First-principles data

Al1 As1 In2 P2 in I-4m2, tetragonal, under biaxial strain of +1.6% in the (001) plane | LDA | ΔE vs. the undeformed cell: 3.660 meV atom⁻¹ | mean in-plane stress σ_∥ (positive = tensile): 1.485 GPa
K1 Li2 Sb1 in Pmmn, orthorhombic | r2SCAN | hole effective mass (harmonic mean over directions): 0.398 m_0